Simulation summary

r2SCAN+D3(BJ) gives Ga₄Li₄SSe₇ (#156) a formation energy per atom of -0.74 eV/atom.
DFT (PBE) predicts that WO₃ (tungsten(VI) oxide) (#129) (-3% biaxial strain in the (001) plane) has a lowest optical phonon frequency at Γ (imaginary shown as negative) of -146.6 1/cm.
PET-OMat-S+D3(BJ) (machine-learned potential) predicts that Al₂Ga₅InP₈ (#8) has a B0 of 80 GPa.
SCAN gives GePb₂Si₅ (#8) (remark: doubtful: it includes the strain energy of another functional's geometry) a formation energy per atom of 0.29 eV/atom.
MACE-MPA-0 (machine-learned potential) predicts that CoFe₂Mn (#123) has a mean atomic volume of 11.2 Å3/atom.
DFT-LDA gives zinc blende gallium antimonide (+0.8% biaxial strain in the (110) plane) a mean atomic volume of 28.1 Å3/atom.
PBEsol+D3(BJ) gives HgS₄Zn₃ (#156) a mean atomic volume of 20.1 Å3/atom.
DFT (PBEsol) predicts that NiRu₃ (#187) (+3% biaxial strain in the (0001) plane) has a mean density of states in a window of roughly ±0.2 eV centred on EF of 0.995 states/eV per atom, a mean Fermi velocity ⟨vF⟩ of 4.014 10⁵ m/s, an E_strain of 41.63 meV atom⁻¹ and an average in-plane stress (σxx + σyy)/2 (tensile > 0) of 16.26 GPa.
SevenNet-0 (machine-learned potential) gives CaCdLi₄Sn₂ (#166) a lowest optical phonon frequency at Γ (imaginary shown as negative) of -31.51 1/cm.
HSE06@PBE gives Bi2O3 (P-421c) a theoretical minimum direct energy gap of 2.489 eV. In experiments on Bi2O3 (P-421c), the band gap is 2.58 eV (β, tetragonal).
DFT (PBE) gives CRuZr (#189) (+1.2% biaxial strain in the (11-20) plane) a lattice parameter along the a axis of 6.372 Å, a unit cell dimension c of 3.346 Å, a mass density of 8.742 g cm⁻³, a nearest-neighbor distance averaged over all atoms of 2.386 Å, a minimum first-shell coordination distance d_min of C of 2.230 Å and a longest C bond length in the first coordination shell of 2.553 Å.
DFT (PBE) gives an ultrathin sheet of Bi₂GeTe₄ (+1.6% uniaxial strain in its plane, at right angles to a shortest lattice vector) an ionisation energy of 5.23 eV.